First-principles data

When HfSnSe4 [C2/m] (+2.4% biaxial strain in the (100) plane) is calculated with PBE+D3(BJ), the longest distance from Sn to its first shell of neighbours is 2.824 Å and the strain normal to the (100) plane is -1.814 %.
We ran DFT (r2SCAN) on Si2CGe [P-4m2] and found that its volume is 15.1 Å³/atom.
When Ta3CN2 [Amm2] is calculated with DFT (PBEsol), the density of states within about 0.2 eV of the Fermi level is 0.219 states/eV per atom.
When PtCu2 [P-3m1] (on the lattice of AuCu2) is calculated with DFT (PBE), the mean distance to the nearest neighbour is 2.631 Å and the mean distance from the Pt site to its 12 nearest neighbours is 2.754 Å.